* low-cristobalite SiO2 (101) facet carrying trimethylsilyloxy groups at 2.4/nm² and OH at 2.4/nm², C atom (in a molecule with no bond to the surface; bonded to H and 2 C) of intact adsorbed acetylacetone (enol), at a coverage of 0.61/nm²: r2SCAN ΔSCF on r2SCAN+rVV10 geometries (remark: not checked against measurements; one of several forms of this termination; at best metastable, as a reacted form is lower) C 1s binding energy shift relative to C bonded to H and 2 C in gas-phase acetylacetone -0.33 eV, initial-state part of the C 1s shift (relative to C bonded to H and 2 C in gaseous Hacac) 0.47 eV, final-state (screening) part of the C 1s shift (relative to C bonded to H and 2 C in gaseous Hacac) -0.80 eV
* Mo(110) (clean surface), C atom (in C8H10O2Ru; bonded to 3 H and C; one of 2 alike) of the adsorbed product of the step Ru(dmbd)(CO)3 → Ru(dmbd)(CO)2* + CO* (dmbd = 2,3-dimethylbutadiene), at a coverage of 0.89/nm²: r2SCAN ΔSCF on r2SCAN+rVV10 geometries (remark: not checked against measurements; the product may have lower forms; a charge-transfer final state, so the main line may lie higher) core-level C 1s binding-energy shift (relative to C bonded to 3 H and C in gaseous Ru(dmbd)(CO)3, after adding the adsorbate-free surface's work function) -1.44 eV, final-state (screening) part of the C 1s shift (relative to C bonded to 3 H and C in gaseous Ru(dmbd)(CO)3, after adding the adsorbate-free surface's work function) -1.59 eV